Computed values

formula	space group	case	method	strain energy per atom [meV per atom]	uniaxial normal stress (compression negative) [GPa]
rutile GeO2	P42/mnm	-3% uniaxial strain along [001]	PET-OMAD-S (machine-learned potential)	11.64	-13.38